Simulation summary

[r²SCAN] Pb₂ZrSnO₆ (P4/mmm), at 8 GPa: hole conductivity effective mass (directional harmonic mean) = 0.505 m_e
[GGA-PBEsol] Cd₅SeTe₄ (R3m), -3.6% isotropic strain within the (0001) plane (remark: doubtful: the gap is so narrow that the bands may be inverted): hole conductivity effective mass (directional harmonic mean) = 0.096 m_e
[GGA-PBEsol] MnSe (R3̄m): hole conductivity effective mass (directional harmonic mean) = 0.178 m_e, maximum atom-resolved spin moment = 4.059 Bohr magnetons
[DFT-LDA] LaLuY₂O₆ (Pm), under uniaxial strain of -3% in the [010] direction (remark: doubtful): hole conductivity effective mass (directional harmonic mean) = 1.114 m_e